- (0001)-oriented Y<sub>3</sub>Ge<sub>5</sub> contact on (111)-oriented germanium, with silicon substituted for germanium at the interface, sheet concentration of 1.2×10¹⁴ atoms/cm²: DFT (r2SCAN) (remark: the Fermi level reaches a band edge; an idealized interface; this method failed its lab check) shift of the electron barrier (doped less clean) 0.00 eV
- BaAgP(10-10) (P6<sub>3</sub>/mmc)/Cu<sub>2</sub>CdSnTe<sub>4</sub>(001) (I-42m) junction: r2SCAN+rVV10 with HSE06 band edges valence offset (film less substrate) 0.35 eV, conduction offset (film less substrate) 0.57 eV
- WSi<sub>2</sub>–Si(110) interface, with Mo segregated at the interface: DFT (r2SCAN) interface energy 1.20 J/m²
- I4/m Nb4N5(001) on Fd-3m C(100): r2SCAN+rVV10 shortest distance across 1.48 Å, interface dipole -2.41 eV
- MgRh–AlGaN<sub>2</sub>(000-1) interface: r2SCAN with HSE06 band edges (remark: this method failed its lab check) electron barrier 2.43 eV, hole barrier 1.75 eV
- a-In<sub>0.5</sub>Y<sub>0.5</sub>O<sub>1.29</sub>N<sub>0.14</sub>/GaN gate stack: r2SCAN with hybrid band edges (remark: a learned potential made the glass) hole barrier 0.731 eV
- bilayer with MoTe<sub>2</sub> on top of MoSSe: HSE06 with r2SCAN's spin-orbit shift computed lower sheet's gap 1.938 eV, computed upper sheet's gap 1.367 eV
- interface between CuPd(110) and Si-terminated La<sub>2</sub>SiO<sub>5</sub>(010): r2SCAN+rVV10 (remark: this method failed a lab check: a work of adhesion's change between two substrates) work of separation 1.00 J/m², work of adhesion (at most twice the metal's surface energy) 1.00 J/m², contact angle 119 degrees
- MoS2 on MoSi2N4: HSE06 with r2SCAN's spin-orbit shift computed lower sheet's gap 2.396 eV, computed upper sheet's gap 2.074 eV
- crystalline V3Hf on amorphous HfO2 with 7 O/nm² between them: DFT (r2SCAN) (remark: a learned potential made the glass) work function of the parted electrode 4.090 eV, unrelaxed work of separation 2.848 J/m²
- GeO<sub>2</sub>(10-11) (P3<sub>1</sub>21)/SiO<sub>2</sub>(100) (I-42d) junction: r2SCAN+rVV10 shortest distance across 1.63 Å
- I-42d CuBSe2(101) on P-4m2 InGaP2(112) [zincblende (110)]: r2SCAN+rVV10 work of separation 1.01 J/m², shortest distance across 2.16 Å, interface dipole -0.05 eV